We ran LC-ωPBE-D3(BJ)/SMD//B3LYP-D4 on the cleavage of the Si–Si bond in the Si cluster model Si(SiH3)2(OH)-SiH3 by aqueous HF2⁻ (2 further explicit waters, etchant at 1 mol/L, associative path) (remark: this method missed its lab check; the change with temperature is unreliable) and found that its log10 of the reaction rate per bond in 1/s from the Eyring equation at 80 °C with 1 M etchant is -2.6.

When the aqueous cleavage of the Ge-O bond of Ge(OH)3-OSiH3 (a cluster model of SiGe's oxide) by HO2⁻ (keeping its O-O bond) (3 further explicit waters, etchant at 1 mol/L, associative path) is calculated with r²SCAN-D4/SMD//B3LYP-D4 (remark: this method missed its lab check; the change with temperature is unreliable), the log10 of the reaction rate per bond in 1/s from the Eyring equation at 80 °C with 1 M etchant is 6.7.

When the aqueous cleavage of the Si-O bond of Si(OSiH3)2(CH3)-OSiH3 (a cluster model of a low-k organosilicate) by acetic acid (3 further explicit waters, etchant at 1 mol/L, direct path with no adduct) is calculated with ωB97M-V/C-PCM//B3LYP-D4 (remark: this method missed its lab check; the change with temperature is unreliable), the log10 of the reaction rate per bond in 1/s from the Eyring equation at 80 °C with 1 M etchant is -4.8.

When Ge–H bond scission in GeH3-H by F⁻(aq) (3 further explicit waters, etchant at 1 mol/L, direct path with no adduct) is calculated with LC-ωPBE-D3(BJ)/SMD//B3LYP-D4 (remark: this method missed its lab check; the change with temperature is unreliable; ωB97M-V's barriers for Ge and SiGe are far above those from measured etch rates), the log10 of the reaction rate per bond in 1/s from the Eyring equation at 80 °C with 1 M etchant is -14.2.